Computed values

1. Bi2CrAlO6 (R3): HSE (remark: without LO-TO splitting) highest optical phonon frequency at Γ 735 cm⁻¹
2. TaVNi6 (Cmmm), +3% uniaxial strain along [100]: GGA-PBEsol (remark: without LO-TO splitting) highest optical phonon frequency at Γ 282 cm⁻¹
3. TaMo8 (I4/mmm), +1.5% shear strain between [001] and [100]: r²SCAN (remark: without LO-TO splitting) highest optical phonon frequency at Γ 280 cm⁻¹
4. ordered Si2.5Ge1.5C (R3m), at 4 GPa: GGA-PBEsol (remark: without LO-TO splitting) highest optical phonon frequency at Γ 731 cm⁻¹
5. Fe6ZnSi (P4/mmm): GGA-PBEsol (remark: without LO-TO splitting) highest optical phonon frequency at Γ 362 cm⁻¹
6. InGeBi (Cm): HSE (remark: without LO-TO splitting) highest optical phonon frequency at Γ 98 cm⁻¹
7. ordered Rb0.5Li0.5Br (R-3m): r²SCAN (remark: without LO-TO splitting) highest optical phonon frequency at Γ 245 cm⁻¹
8. MgPtAs (F-43m): HSE (remark: without LO-TO splitting) highest optical phonon frequency at Γ 266 cm⁻¹
9. ordered CuGa0.5Al0.5Te2 (I-4): GGA-PBEsol (remark: without LO-TO splitting) highest optical phonon frequency at Γ 301 cm⁻¹
10. ordered SnPtS3.5Te0.5 (Cm), +1.8% shear strain between [001] and [010]: PET-MAD-S 1.6 (machine-learned potential) (remark: without LO-TO splitting) highest optical phonon frequency at Γ 327 cm⁻¹
11. KInO2 (P63/mmc): r²SCAN (remark: without LO-TO splitting) highest optical phonon frequency at Γ 515 cm⁻¹
12. t-HfO2, at 2.5 GPa: PET-OMAD-S (machine-learned potential) (remark: without LO-TO splitting) highest optical phonon frequency at Γ 661 cm⁻¹; vs experiment: HfO2 (monoclinic, P21/c) at ambient pressure: highest zone-centre phonon 774 cm⁻¹ (highest Raman-active mode, Raman spectroscopy)
13. Mg2NiPd (Fm-3m): optPBE-vdW (remark: without LO-TO splitting) highest optical phonon frequency at Γ 293 cm⁻¹
14. Ga3AlNAs3 (Pm), +1% biaxial strain in the (001) plane: GGA-PBEsol (remark: without LO-TO splitting) highest optical phonon frequency at Γ 500 cm⁻¹
15. NaGaAsH (P3m1): GGA-PBEsol (remark: without LO-TO splitting) highest optical phonon frequency at Γ 1515 cm⁻¹
16. ordered GaP0.75As0.25 (R-3m), on the lattice of In4P3As: MACE-MPA-0 (machine-learned potential) (remark: without LO-TO splitting) highest optical phonon frequency at Γ 193 cm⁻¹
17. ordered Sr0.25Ca0.75O (Pm-3m), +3% biaxial strain in the (001) plane: r²SCAN+D3(BJ)-ATM (remark: without LO-TO splitting) highest optical phonon frequency at Γ 432 cm⁻¹
18. Hf2Sn (P63/mmc): PET-OMat-S (machine-learned potential) (remark: without LO-TO splitting) highest optical phonon frequency at Γ 179 cm⁻¹
19. HfPdGeSi (Pmn21): r²SCAN (remark: without LO-TO splitting) highest optical phonon frequency at Γ 362 cm⁻¹
20. SiAsS (P-1): rev-vdW-DF2 (remark: without LO-TO splitting) highest optical phonon frequency at Γ 519 cm⁻¹
21. W2TiMoSe8 (Pmm2), +0.75% shear strain between [010] and [100]: GFN1-xTB (tight binding) (remark: doubtful: it relaxed to a cell whose proportions differ from the given one's by over 8%; without LO-TO splitting) highest optical phonon frequency at Γ 301 cm⁻¹
22. MoNi3 (Pm-3n): GGA-PBEsol (remark: without LO-TO splitting) highest optical phonon frequency at Γ 413 cm⁻¹
23. ZnIn2 (I4/mcm): vdW-DF-cx (remark: without LO-TO splitting) highest optical phonon frequency at Γ 167 cm⁻¹
24. TlSiTe3 (P-31m): r²SCAN+rVV10 (remark: without LO-TO splitting) highest optical phonon frequency at Γ 457 cm⁻¹
25. VWN (Imma): GGA-PBEsol (remark: without LO-TO splitting) highest optical phonon frequency at Γ 663 cm⁻¹
26. AuCoS2 (R-3m): r²SCAN (remark: without LO-TO splitting) highest optical phonon frequency at Γ 439 cm⁻¹
27. brownmillerite Sr2In2O5: GGA-PBEsol (remark: without LO-TO splitting) highest optical phonon frequency at Γ 664 cm⁻¹
28. HfPt2S5Se (P3m1): r²SCAN+D3(BJ) (remark: without LO-TO splitting) highest optical phonon frequency at Γ 344 cm⁻¹
29. TaW2B6 (R-3m), -1.5% uniaxial strain along [11-20]: HISS (remark: without LO-TO splitting) highest optical phonon frequency at Γ 964 cm⁻¹
30. TaZnAl2 (I-4m2): HISS (remark: without LO-TO splitting) highest optical phonon frequency at Γ 381 cm⁻¹
31. TeICl (P1): LDA (remark: without LO-TO splitting) highest optical phonon frequency at Γ 315 cm⁻¹
32. GeB2Se4 (I422): GGA-PBEsol (remark: without LO-TO splitting) highest optical phonon frequency at Γ 695 cm⁻¹